Calculated properties

the study of adsorption in HSE06+D4 (starting from r²SCAN's structures) gives the (0 0 1) Sc₅Ni₈B₆C₇ surface in No. 139 a HSE06-D4 E_ad of H of -0.28 eV, a ΔE_ads(CO) at the HSE06-D4 level of -0.88 eV and a difference in adsorption energies (H minus CO) at the HSE06-D4 level of 0.60 eV.
the study of adsorption in HSE06+D4 (starting from r²SCAN's structures) predicts that the (011̄8) Hf₄C₃N surface in No. 166 has a HSE06-D4 E_ad of H of -0.42 eV.
the study of adsorption in HSE06+D4 (starting from r²SCAN's structures) gives the (311) surface of TaGe2 in Fddd a HSE06-D4 E_ad of H of -0.26 eV, a HSE06-D4 E_ad of Cl of -1.80 eV and an E_ads(H) − E_ads(Cl) (HSE06+D4) of 1.54 eV.
the study of adsorption in HSE06+D4 (starting from r²SCAN's structures) predicts that the (0 1 0) YTiO₂N surface in No. 19 (slab: large) has a HSE06-D4 E_ad of H of -0.51 eV.
the study of adsorption in HSE06+D4 (starting from r²SCAN's structures) gives the (0 0 1) face of Ta₈W₇Au₆ intermetallic in No. 69 a HSE06-D4 E_ad of H of -0.22 eV.
the study of adsorption in HSE06+D4 (starting from r²SCAN's structures) predicts that the (1 0 0) face of calcium cadmium oxide Ca₃CdO₄ in No. 139 (remark: at this coverage) has a HSE06-D4 E_ad of H of 0.58 eV.
the study of adsorption in HSE06+D4 (starting from r²SCAN's structures) gives the (0 0 1) face of potassium sodium iron oxide K₃NaFe₂O₈ in No. 15 a HSE06-D4 E_ad of H of -1.21 eV.
the study of adsorption in HSE06+D4 (starting from r²SCAN's structures) gives the (0 0 1) face of NiCuZn₂ intermetallic in No. 59 a HSE06-D4 E_ad of H of -0.42 eV, a ΔE_ads(CH₃) at the HSE06-D4 level of 0.81 eV and a difference in adsorption energies (H minus CH₃) at the HSE06-D4 level of -1.23 eV.
the study of adsorption in HSE06+D4 (starting from r²SCAN's structures) predicts that the (001) surface of Cu5S3 in C2/m (remark: on one of two sides that nearly tie) has a HSE06-D4 E_ad of H of -0.40 eV.
the study of adsorption in HSE06+D4 (starting from r²SCAN's structures) predicts that the (001) surface of Hf3NbSi6As2 in P-1 has a HSE06-D4 E_ad of H of -0.13 eV, a ΔE_ads(OH) at the HSE06-D4 level of 0.44 eV and a difference in adsorption energies (H minus OH) at the HSE06-D4 level of -0.57 eV.
the study of adsorption in HSE06+D4 (starting from r²SCAN's structures) gives the (0 0 1) face of copper nickel telluride CuNiTe in No. 129 a HSE06-D4 E_ad of H of 0.74 eV, a ΔE_ads(CO) at the HSE06-D4 level of -0.88 eV and a difference in adsorption energies (H minus CO) at the HSE06-D4 level of 1.62 eV.
the study of adsorption in HSE06+D4 (starting from r²SCAN's structures) predicts that the (0 1 0) CuAlSi₂P₄ surface in No. 7 (slab: large) has a HSE06-D4 E_ad of H of -0.34 eV.
the study of adsorption in HSE06+D4 (starting from r²SCAN+rVV10's structures) gives the (0001) surface of Ni5Zn3GaAs in R3m (remark: on one of two sides that nearly tie) a HSE06-D4 E_ad of H of -0.55 eV.
the study of adsorption in HSE06+D4 (starting from r²SCAN's structures) predicts that the (101) surface of Ni3CuZn4 in I4/mmm has a HSE06-D4 E_ad of H of -0.73 eV.
the study of adsorption in HSE06+D4 (starting from r²SCAN's structures) gives the (1 0 0) face of zirconium rhenium nitride Zr₇ReN₈ in No. 225 a HSE06-D4 E_ad of H of -1.39 eV.
the study of adsorption in HSE06+D4 (starting from r²SCAN's structures) predicts that the (1 0 0) Hf₁₀TaNbSi₂₀As₄ surface in No. 2 has a HSE06-D4 E_ad of H of -0.24 eV, a ΔE_ads(OH) at the HSE06-D4 level of 0.34 eV and a difference in adsorption energies (H minus OH) at the HSE06-D4 level of -0.58 eV.
the study of adsorption in HSE06+D4 (starting from r²SCAN's structures) predicts that the (0001) surface of Ni3In2Sb in P-6m2 has a HSE06-D4 E_ad of H of -1.07 eV, a HSE06-D4 E_ad of S of -2.28 eV and an E_ads(H) − E_ads(S) (HSE06+D4) of 1.21 eV.
the study of adsorption in HSE06+D4 (starting from r²SCAN's structures) gives the (010) surface of MoGaAl in Cmcm a HSE06-D4 E_ad of H of -0.39 eV.
the study of adsorption in HSE06+D4 (starting from r²SCAN's structures) gives the (1 1 1) face of NiSn₂ intermetallic in No. 225 a HSE06-D4 E_ad of H of -0.06 eV, a ΔE_ads(CO) at the HSE06-D4 level of -0.95 eV and a difference in adsorption energies (H minus CO) at the HSE06-D4 level of 0.89 eV.
the study of adsorption in HSE06+D4 (starting from r²SCAN's structures) predicts that the (0 1 1) face of cesium molybdenum oxide Cs₃MoO₅ in No. 72 has a HSE06-D4 E_ad of H of -2.82 eV.
the study of adsorption in HSE06+D4 (starting from r²SCAN's structures) gives the (001) surface of Mg4CdO5 in I4/m a HSE06-D4 E_ad of H of 0.75 eV.
the study of adsorption in HSE06+D4 (starting from r²SCAN's structures) gives the (101̄0) 2H-SiC surface a HSE06-D4 E_ad of H of -1.01 eV.
the study of adsorption in HSE06+D4 (starting from r²SCAN's structures) predicts that the (1 0 3) face of magnesium niobium nitride Mg₂Nb₃N₅ in No. 12 has a HSE06-D4 E_ad of H of -0.50 eV, a HSE06-D4 E_ad of Cl of -2.09 eV and an E_ads(H) − E_ads(Cl) (HSE06+D4) of 1.60 eV.
the study of adsorption in HSE06+D4 (starting from r²SCAN+rVV10's structures) predicts that the (0 1 0) Ba₁₃In₁₄OSe₁₂ surface in No. 8 (remark: on one of two sides that nearly tie) has a HSE06-D4 E_ad of H of 0.53 eV.